Calculated properties

According to rev-vdW-DF2, HfTa2C2Si [P3m1] (shear strain of +1.5% between the [0001] and [1-100] directions) has a density of electronic states g(E) within roughly 0.2 eV on either side of the Fermi level of 0.401 states/eV per atom.
According to BLYP, the niobium vanadium carbide Nb4VC5 [R-3m] ((11-20) biaxial strain, ε∥ = +2%, ε⊥ = 0) has a density of electronic states g(E) within roughly 0.2 eV on either side of the Fermi level of 0.458 states/eV per atom.
According to PW91, an ultrathin sheet of TiZrPTe2 (+1.2% in-plane uniaxial strain perpendicular to the shortest lattice vector) has a density of electronic states g(E) within roughly 0.2 eV on either side of the Fermi level of 0.437 states/eV per atom.
According to DFT (r2SCAN), VTi3Si2Ge2 [Pm] (biaxially strained by +2.4% in the (010) plane) has a density of electronic states g(E) within roughly 0.2 eV on either side of the Fermi level of 0.510 states/eV per atom, an E_strain of 12.72 meV/atom and a mean in-plane stress (negative in compression) of 5.626 GPa.
According to DFT (PBEsol), LaGa2 [P6/mmm] has a density of electronic states g(E) within roughly 0.2 eV on either side of the Fermi level of 0.577 states/eV per atom and a mean magnitude of the group velocity on the Fermi surface of 4.517 10⁵ m/s.
According to DFT (r2SCAN), FeNi2TeO6 [R3] (biaxially strained by +2% in the (0001) plane) (remark: not the ground state; doubtful) has a density of electronic states g(E) within roughly 0.2 eV on either side of the Fermi level of 0.091 states/eV per atom, a spin polarisation near the Fermi level of -70.31 % and a largest atomic spin magnetic moment of 3.977 μB.
At the rSCAN level, the zirconium tungsten tin sulfide ZrWSn2S4 [P-6m2] ((0001) biaxial strain, ε∥ = +2.25%, ε⊥ = 0) shows a density of electronic states g(E) within roughly 0.2 eV on either side of the Fermi level of 0.360 states/eV per atom.
At the DFT (PBEsol) level, ordered Mn2In0.5Al0.5B2 [Cmmm] (shear strain of +1.5% between the [001] and [100] directions) shows a density of electronic states g(E) within roughly 0.2 eV on either side of the Fermi level of 0.691 states/eV per atom, a spin polarisation near the Fermi level of 13.54 %, a largest atomic spin magnetic moment of 0.275 μB, an E_strain of 1.103 meV/atom and a σ_shear of 2.466 GPa.
At the PBE+D3(BJ) level, KBi2 [Fd-3m] (remark: doubtful) shows a density of electronic states g(E) within roughly 0.2 eV on either side of the Fermi level of 0.622 states/eV per atom.
According to WC, perovskite-type LaRh3B (+2.25% strain applied along the [001] axis) has a density of electronic states g(E) within roughly 0.2 eV on either side of the Fermi level of 0.749 states/eV per atom, an E_strain of 5.798 meV/atom and a uniaxial stress (tension positive) of 5.137 GPa.
At the GFN1-xTB (tight binding) level, BP [Fm-3m] shows a density of electronic states g(E) within roughly 0.2 eV on either side of the Fermi level of 0.384 states/eV per atom, a mean magnitude of the group velocity on the Fermi surface of 11.07 10⁵ m/s and an energy difference ΔE with respect to the zincblende phase of 958.0 meV/atom.
At the DFT (PBEsol) level, an ultrathin sheet of HfPbSe2Te2 shows a density of electronic states g(E) within roughly 0.2 eV on either side of the Fermi level of 0.400 states/eV per atom.